{"compound": "monoclinic zirconium(IV) oxide", "space_group": "P2_1/c", "method": "r²SCAN", "ΔEf [eV/atom]": -3.74, "experiment": "formation enthalpy -1100.6 kJ/mol, or -3.8023 eV/atom (monoclinic, 298 K)"}
{"compound": "NbS4", "space_group": "P-1", "method": "HSEsol", "ΔEf [eV/atom]": -0.77}
{"compound": "La2HgGe2", "space_group": "P4/mbm", "method": "r²SCAN", "ΔEf [eV/atom]": -0.81}
{"compound": "Cu2BeO3", "space_group": "I-4m2", "method": "r²SCAN", "ΔEf [eV/atom]": -1.46}
{"compound": "NbMoN", "space_group": "P4/nmm", "method": "r²SCAN", "ΔEf [eV/atom]": -0.90}
{"compound": "chalcopyrite-type NaPN2", "method": "r²SCAN", "ΔEf [eV/atom]": -0.77}
{"compound": "Ti2O3F", "space_group": "Amm2", "method": "r2SCANh", "ΔEf [eV/atom]": -3.42}
{"compound": "NbCuAl", "space_group": "Imma", "method": "r²SCAN", "ΔEf [eV/atom]": -0.36}
{"compound": "GdAl3(BO3)4", "space_group": "R32", "method": "r²SCAN", "ΔEf [eV/atom]": -3.07}
{"compound": "Rb3TlLa2O4", "space_group": "R-3m", "system": "non-spin-polarized", "method": "r²SCAN", "ΔEf [eV/atom]": -2.23}
{"compound": "BaHfS3", "space_group": "Pnma", "method": "GGA-PBE", "ΔEf [eV/atom]": -1.86}
{"compound": "Ra5SbSe4", "space_group": "C2/m", "method": "r²SCAN", "ΔEf [eV/atom]": -1.94}
{"compound": "α-Al4SiC4", "method": "GGA-PBE", "ΔEf [eV/atom]": 0.02}
{"compound": "TiCuGa", "space_group": "P6_3/mmc", "system": "non-spin-polarized", "method": "r²SCAN", "ΔEf [eV/atom]": -0.37}
{"compound": "K5Na7O6", "space_group": "P1", "system": "no spin", "method": "r²SCAN", "ΔEf [eV/atom]": -1.22}
{"compound": "CaTh2Ti2N6", "space_group": "I4/mmm", "method": "r²SCAN", "ΔEf [eV/atom]": -1.69}
{"compound": "Pd2ClF3", "space_group": "Pmn21", "method": "r²SCAN", "ΔEf [eV/atom]": -1.18}
{"compound": "WIrBeB3", "space_group": "Pmn2_1", "system": "non-spin-polarized", "method": "r²SCAN", "ΔEf [eV/atom]": -0.27}
{"compound": "CaMnF4", "space_group": "I4/mcm", "method": "r2SCAN+U", "ΔEf [eV/atom]": -3.58}
{"compound": "(C2H6O)2(Br2)", "space_group": "C2/m", "method": "r2SCAN+D4", "ΔEf [eV/atom]": -0.29}
{"compound": "Li5Fe3Si2O10", "space_group": "P1", "method": "r2SCAN+U", "ΔEf [eV/atom]": -2.27}
{"compound": "CdGeO3 (cadmium metagermanate)", "space_group": "I-4", "method": "r²SCAN", "ΔEf [eV/atom]": -1.55}
{"compound": "Cu2ZnTiS4", "space_group": "I-42m", "method": "r²SCAN", "ΔEf [eV/atom]": -0.90}
{"compound": "KNaZnPb", "space_group": "Pmmn", "method": "r2SCAN+rVV10", "ΔEf [eV/atom]": -0.15}
{"compound": "Na3Fe5O8", "space_group": "P1", "method": "r²SCAN", "ΔEf [eV/atom]": -1.64}
{"compound": "Cs2RbGdCl6", "space_group": "Fm-3m", "method": "r²SCAN", "ΔEf [eV/atom]": -2.44}
{"compound": "Ag3SrTa3O10", "space_group": "Fmm2", "method": "r²SCAN", "ΔEf [eV/atom]": -2.40}
{"compound": "cubic perovskite barium lithium fluoride", "method": "r²SCAN", "ΔEf [eV/atom]": -3.81}
{"compound": "LuAlO3", "space_group": "R-3c", "method": "r2SCAN+D3", "ΔEf [eV/atom]": -3.61}
{"compound": "Ca(OH)2 (calcium dihydroxide)", "space_group": "Pna2_1", "method": "r2SCAN+D3", "ΔEf [eV/atom]": -2.02, "experiment": "Ca(OH)2 (portlandite, P-3m1): formation enthalpy -235.8 kcal/mol (298 K)"}
{"compound": "Li5Ge2", "space_group": "R-3m", "method": "GGA-PBE", "ΔEf [eV/atom]": -0.36}
{"compound": "Mg3NiO4", "space_group": "C2/c", "method": "r2SCAN+U", "ΔEf [eV/atom]": -2.60}